[hybrid DFT (HSE06)] Co₂Cu₅Ni₅ [C2/m], +1.5% (001) biaxial strain, out-of-plane dimension fixed (remark: doubtful: the average over energy may be far from the value at the Fermi level itself, and can even change the other way): electronic density of states near the Fermi level (within about 0.4 eV) = 0.271 states/eV per atom
[DFT (LDA)] Rb₃NiO₂ [P4₂/mnm], spins antiparallel between neighbouring (001) planes: electronic density of states near the Fermi level (within about 0.4 eV) = 0.484 states/eV per atom, maximum spin magnetic moment on a single atom = 0.738 μB
[DFT (r2SCAN)] Ti₆Co₅Ir [Immm], -2% strain applied along the [010] axis: electronic density of states near the Fermi level (within about 0.4 eV) = 0.639 states/eV per atom, spin polarisation in the vicinity of the Fermi level = 64.64 %, maximum spin magnetic moment on a single atom = 1.455 μB, strain energy per atom = 3.774 meV atom⁻¹, uniaxial stress (+ tensile, − compressive) = -4.494 GPa
[MVS] Co₆PtGe₄ [P3m1]: electronic density of states near the Fermi level (within about 0.4 eV) = 0.992 states/eV per atom, spin polarisation in the vicinity of the Fermi level = -63.60 %, maximum spin magnetic moment on a single atom = 1.930 μB